formula & symmetry & system & method & remark & isotropic hyperfine parameter a for ⁴⁷Ti [MHz] & ⁴⁷Ti anisotropic hyperfine coupling b (A∥ = a + 2b) [MHz] & C$_{Q}$(⁴⁷Ti) [MHz] & integrated spin magnetization in the atom's Voronoi volume [electrons] \\
\hline
anatase TiO2 & I41/amd & Y on Ti's site next to interstitial H, charge +1, spin 1/2, about Cs symmetry, nucleus: Ti with 6 O at 1.82 to 2.13 Å, 2.13 Å from the atom with the most spin & PBEsol on HSE06 geometries & a lower, rearranged state exists & 2.35 & -0.09 & 24.2 & -0.019 \\